Simulation summary

the reaction CCC* → C2* + C* on Rh(211) by rev-vdW-DF2 (remark: not checked against measurements) → reaction energy relative to isolated adsorbed species, without coadsorbate interactions -0.97 eV
Langmuir–Hinshelwood step cyclo[CCH(O)CHCHCH](a) + O(a) → cyclo[CCCH(O)CHCH](a) + OH(a) over Ru(10-15) by RPBE//rev-vdW-DF2 (remark: not checked against measurements) → reaction energy relative to isolated adsorbed species, without coadsorbate interactions 0.14 eV
Si(110), with one H on each top Si atom, etch step (*Si)(*SiH)2SiF + F2(g) → (*Si)(*SiH)SiF2 + *SiHF (F2 breaking the Si-Si chain bond), 1.25 nm² cell by HSE06-D3(BJ)//r²SCAN+rVV10 with a ωB97M-V cluster correction (remark: not checked against measurements; the molecule's second half may instead land elsewhere or escape) → product energy relative to the separated reactants -7.20 eV
the reaction Ti(N(CH3)2)2(CH3)Cl* → Ti(N(CH3)2)2Cl* + CH3* on Al-terminated γ-TiAl(110) by optB88-vdW//rev-vdW-DF2 (remark: this method puts whole depositions too far uphill) → reaction energy relative to isolated adsorbed species, without coadsorbate interactions -0.01 eV
SiH3OC(CH3)(CHC(CH3)(O))* → SiH2OC(CH3)(CHC(CH3)(O))* + H* on Ir(111) by rev-vdW-DF2 (remark: not checked against measurements; a lower, chelated state may have been missed; a pose with a barely broken bond is lower) → reaction energy relative to isolated adsorbed species, without coadsorbate interactions -1.75 eV
*CH3CHCH2 → *CH3CCH2 + *H on RuAl(100) (Al-terminated) by r²SCAN+rVV10//rev-vdW-DF2 (remark: not checked against measurements) → reaction energy relative to isolated adsorbed species, without coadsorbate interactions 0.53 eV
SiCl3OC(CH3)(CHC(CH3)(O))* → SiCl2OC(CH3)(CHC(CH3)(O))* + Cl* on Si-terminated NiSi2(111) by RPBE//rev-vdW-DF2 (remark: not checked against measurements; a lower, chelated state may have been missed) → reaction energy relative to isolated adsorbed species, without coadsorbate interactions -0.92 eV
the reaction SiH3OC(CH3)(CHC(CH3)(O))* → SiH2OC(CH3)(CHC(CH3)(O))* + H* on Ru/Si-terminated CsCl-type RuSi(110) by rev-vdW-DF2 (remark: not checked against measurements; a lower, chelated state may have been missed) → reaction energy relative to isolated adsorbed species, without coadsorbate interactions -0.12 eV